First-principles data

| formula | system | method | remark | ¹⁷O NMR quadrupolar coupling parameter C_Q [MHz] |
|---|---|---|---|---|
| amorphous InGaZnO4 | O atom (bonded to 1 In, 1 Ga and 1 Zn; 2.84 Å from the defect) at an O vacancy with one H 4.2 Å away (charge -1; as H on metal; the missing O was bonded to 2 In, 1 Ga and 1 Zn; the metals nearest to the vacant site are In at 1.6 Å, In at 2.0 Å, Zn at 2.2 Å, Ga at 3.3 Å and Ga at 3.4 Å) | LAK on r2SCAN geometries | such values missed their lab check; a learned potential made the glass; metals trap two of the electrons, and in HSE06 such forms are almost never as stable as charge +1 | 3.82 |